Within DFT-HSE06, BaLa2Re4O12 (space group Amm2) is found to have a formation energy of -2.2 eV per atom.
Sc<sub>3</sub>Zr<sub>3</sub>IrSb<sub>2</sub> (space group #189) was studied in DFT-PBEsol, where its magnetic moment equals 0.0 μB per atom.
MnRuGa<sub>2</sub> (space group #225) was studied in DFT-r2SCAN, where its formation energy equals -0.3 eV per atom.
TiCoZnSb<sub>2</sub> (space group #160) was studied in r2SCAN+rVV10, where its volume equals 21 Å³ per atom.
Within DFT-r2SCAN, ScIrH<sub>3</sub> (space group #164) is found to have a shear modulus of 59 GPa and a Young's modulus of 147 GPa.
Within DFT-r2SCAN, V<sub>9</sub>In<sub>2</sub>Bi (space group #165) is found to have a density of 7.61 g/cm³, an energy above competing phases of 63 meV/atom, a cohesive energy of 4.07 eV/atom and a states at Fermi level of 0.59 per eV per atom.
Within the relaxation of a second structure type (r2SCAN), NaFeAs (space group #129) is found to have a calculated change of the functional's gap to the half-Heusler form of 0.15 eV and a change of volume to the half-Heusler form of 6.6 %.
Within DFT-r2SCAN, CuZr2MoN4 (space group P321) is found to have a volume of 13 Å³ per atom.
Cu<sub>3</sub>FeGa<sub>2</sub>Rh<sub>2</sub>O<sub>9</sub> (space group #187) was studied in r2SCAN+U (remark: the magnetic order is undecided), where its magnetic moment equals 0.1 μB per atom.
the (10-10) K<sub>5</sub>BaNb<sub>6</sub>O<sub>18</sub> surface (space group #164) was studied in DFT-r2SCAN, where its work function equals 3.7 eV.
Within DFT-r2SCAN, ScGaN<sub>2</sub> (space group #26) is found to have a formation energy of -1.2 eV per atom.
Cu<sub>6</sub>InP<sub>3</sub> (space group #129) was studied in r2SCAN+rVV10, where its density equals 6.81 g/cm³, its energy above competing phases equals 47 meV/atom, its cohesive energy equals 3.90 eV/atom and its states at Fermi level equals 0.35 per eV per atom.
Within DFT-r2SCAN, the (10-12) LiBaAs surface (space group #187) (remark: may be polar) is found to have a surface energy of 0.6 J/m².
pyrite-type PdAs<sub>2</sub> (double counting: fixed, bands: r2scan, kelvin: 600) was studied in r2SCAN+DMFT at 600 K with a fixed double counting, where its magnetic ions' share of the states at the poorer edge of the gap by DMFT, taken as 0 if there is no gap or a wide band sets it equals 0.00 %.
Within DFT-r2SCAN, HfTiC (space group #123) is found to have a magnetic moment of 0.0 μB per atom.
WO<sub>3</sub> (space group #26) (NSP calculation) was studied in DFT-r2SCAN, where its density equals 6.90 g/cm³ and its cohesive energy equals 6.43 eV/atom. In experiments on WO3 (P21/c), the cohesive energy is 2439.8 kJ/mol (atomisation enthalpy at 298 K). In experiments on WO3 (monoclinic, P21/c), the density is 7.2 g/cm³.